{"formula": "gas-phase reaction InCl2(NH2) → InCl2 + NH2", "xc": "ωB97M-V//PBE0-D3(BJ)", "remark": "not checked against measurements", "BDE at 298 K [kJ/mol]": 291.2, "Gibbs energy change on reaction at 298 K and 1 bar [kJ/mol]": 246, "Gibbs energy change on reaction at 500 K and 1 bar [kJ/mol]": 214, "Gibbs energy change on reaction at 700 K and 1 bar [kJ/mol]": 184}
{"formula": "an O vacancy in amorphous Ga-Zn oxide (Ga:Zn = 1:1)", "case": "162-atom sample no. 7, Fermi level at the conduction band minimum, against ½O2", "xc": "HSE06", "remark": "a learned potential made the glass; not checked against measurements", "ΔE_f of the most stable configuration among the sites, q = +2 [eV]": 3.28, "ΔE_f of the most stable configuration among the sites, q = 0 [eV]": 3.04}
{"formula": "vacant Si site near the SiO2/4H-SiC interface, SiO2 on both polar faces", "case": "0.7 Å into the 4H-SiC from interface 1, the Si face, (0001), of 4H-SiC against SiO2, at a site bonded to 3 C + 1 O", "xc": "HSE06", "remark": "one site in one model; the defect moves or rebonds away from this site; includes a wider rearrangement of the stack; its rebonding leaves an atom further out short of a bond; a broken-symmetry spin state; this method missed its lab check", "spacing of the (q/q−1) and (q+1/q) charge transition levels, U_eff = ε(q/q−1) − ε(q+1/q), at q = 0 [eV]": 0.29}
{"formula": "SiHCl3* on Mo(321)", "xc": "RPBE//rev-vdW-DF2", "remark": "the same calculation in rev-vdW-DF2 missed its lab check; some starts fell apart, so it may be short-lived", "chemisorption or physisorption energy (negative if bound) [eV]": 0.07, "E_f [HCl(g)/SiH4(g)/H2(g) reference] [eV]": -2.07}
{"formula": "the gas-phase reaction Zr(NMe2)3(OEt) → Zr(NMe2)3 + OEt", "xc": "PBE0-D3(BJ)", "r(Zr-O), leaving ligand, reactant geometry [angstrom]": 1.946, "total WMBO to the leaving ligand": 0.92, "relaxed force constant of the bond that breaks [N/m]": 326, "q_Bader(LG), reactant (LG = leaving group) [e]": -0.68, "D_e to unrelaxed fragments [kJ/mol]": 501}
{"formula": "reaction YCl2(SH)(g) → YCl2(g) + SH(g)", "xc": "CCSD(T)//ωB97X-D3(BJ)", "remark": "not checked against measurements", "BDE(0 K) [eV]": 4.03}
{"formula": "electron-impact cracking of WO2Br2 gas to WO2Br⁺ + Br + 2e⁻", "xc": "r2SCAN-D4//ωB97X-D3(BJ)", "remark": "not checked against measurements", "thermodynamic threshold energy at 0 K [eV]": 13.38}
{"formula": "silicon", "case": "Ta interstitial defect, charge +2, spin 3/2, about Td symmetry, nucleus: Si with 4 Si at 2.35 to 2.44 Å and 1 Ta at 2.79 Å, 2.79 Å from the atom with the most spin, mean of 6 alike", "xc": "DD-PBE0 on HSE06 geometries", "remark": "sensitive to the k-mesh; the isotropic part lacks core polarization", "isotropic HFCC of ²⁹Si [MHz]": -1.06, "anisotropic ²⁹Si hyperfine constant b (A∥ = a + 2b) [MHz]": -4.50}
{"formula": "the reaction Rh(acac)(CO)2(g) → Rh(s) + CH2CO(g) + C2H2(g) + 3 CO(g) + 3/2 H2(g)", "case": "acac: acetylacetonate", "xc": "ωB97M(2) with measured sublimation enthalpies", "remark": "the same calculation in ωB97M-V missed its lab check", "298 K reaction enthalpy [eV]": 5.41}
{"formula": "5-layer WSe2 with AbA BaB AcA CbC BcB stacking", "case": "stacking notation starts at the bottom, capitals mark anions", "xc": "LDA", "remark": "not checked against measurements", "perpendicular separation of neighbouring atomic planes across the gap between layers 1 and 2 from the bottom [angstrom]": 3.067, "perpendicular separation of neighbouring atomic planes across the gap between layers 2 and 3 from the bottom [angstrom]": 3.090, "perpendicular separation of neighbouring atomic planes across the gap between layers 3 and 4 from the bottom [angstrom]": 3.088, "perpendicular separation of neighbouring atomic planes across the gap between layers 4 and 5 from the bottom [angstrom]": 3.065}
{"formula": "model 2 of the a-SiO2/a-InGaZnO4 interface with a nearby O vacancy and added H", "case": "at a depth of 1.3 Å in amorphous InGaZnO4 from interface 2", "xc": "HSE06", "remark": "one site in one model", "total spin magnetisation in charge state +1 [Bohr magnetons]": 0.00, "d(H–In), shortest bond of the H atom, q = +1 [angstrom]": 1.855, "IAO charge of the H atom, charge state +1 [e]": -0.33}
{"formula": "clean (100) surface of germanium with p(2×2) ordering of buckled dimers", "case": "reacted AlMe2Cl (split into CH3AlCl (on Ge) and CH3 (on Ge)), adsorption density 0.78 nm⁻²", "xc": "r2SCAN on r2SCAN+rVV10 geometries", "remark": "other products may be lower", "vacuum level with the adsorbate relative to that of the adsorbate-free surface [eV]": 0.36}